Simulation summary

At the PET-OMat-S (machine-learned potential) level, Mg2Y3Au3In in Amm2 shows a bulk elastic modulus of 71 GPa.
At the PET-OMAD-S (machine-learned potential) level, ScGa3Al2P6 in C222 shows a bulk elastic modulus of 78 GPa.
According to PET-OMat-S (machine-learned potential), BaYZn2Ge2 in #164 has a bulk elastic modulus of 53 GPa.
At the rVV10 level, AlSnTe in #12 shows a bulk elastic modulus of 27 GPa.